Computed values

Crystal & Symmetry & Functional & Remark & Magnetic moment [μB per atom] \\
\hline
Cu$_{7}$Li$_{5}$ & C2/m & r²SCAN & - & 0.00 \\
full-Heusler MnRu$_{2}$Si & - & r²SCAN & - & 0.00 \\
TmAgTe2 & P3m1 & r2SCAN+rVV10 & 4f moments left out & 0.00 \\
Tl2SnSe4 & Ama2 & r²SCAN & - & 0.00 \\
DyFe6Ge6 & Cmcm & r²SCAN & 4f moments left out & 0.00 \\
V$_{3}$ZrO$_{9}$ & Cc & HSE06 & the magnetic order is undecided & 0.08 \\
ilmenite-type magnesium metagermanate & R-3 & r2SCAN+U & - & 0.00 \\
Bi$_{3}$SbSe$_{6}$ & Cm & r2SCAN+rVV10 & - & 0.00 \\